First-principles data

Q: What does PET-OMat-S (machine-learned potential) give for CaPb₄Te₅ (I4/m, tetragonal)?
A: The volume is 35.0 Å³/atom.

Task: estimate the HSE06 result for Va_V[0] (site 1 of 2) in TiV₂MoN₄ (P3m1, trigonal) (supercell size: 32 atoms, reference: pure elements) (remark: doubtful: it includes the strain energy of another functional's geometry).
Answer: formation energy 4.96 eV

Q: What does HSE06 give for Sr₅Ca₃Ni₄ (P1, triclinic) (remark: doubtful: it includes the strain energy of another functional's geometry)?
A: The energy of mixing from Ca2Ni and Sr2Ni in the C2/m structure is 6.102 meV/atom.

Task: estimate the HSE06 result for Sb₄SiSe₇S (R3m, rhombohedral).
Answer: density 4.922 g/cm³, mean distance to the nearest neighbour 2.520 Å, lattice constant a 8.052 Å, lattice constant c 19.83 Å, mean distance from Se to its nearest neighbour 2.527 Å and mean distance from S to its nearest neighbour 2.109 Å

Task: estimate the PET-OMat-S (machine-learned potential) result for HgMg₂Zn₂SeTe₄ (Cm, monoclinic).
Answer: volume 31.6 Å³/atom

Q: What does HSE06 give for Mg₂Y₃Au₃In (010) (Amm2, orthorhombic) (thickness t = 6.5 Å) (remark: doubtful: it includes the strain energy of another functional's geometry)?
A: The surface energy is 1.39 J/m2.

Q: What does PBEsol give for Ta_Ti (3-fold site) in Ti₈SiC₃ (R-3m, rhombohedral) (1-in-16 replacement)?
A: The substitution energy is 0.31 eV.

Task: estimate the HSE06 result for Sn₂HgS₃ (001) (I4/mmm, tetragonal) (thickness t = 17.7 Å).
Answer: theoretical band gap 0.00 eV